First-principles data

At the DFT (r2SCAN) level, the 121Sb Mössbauer effect in InPt4La2Sb3 (P-4m2, #115) shows an average isomer shift relative to InSb of 1.79 mm/s.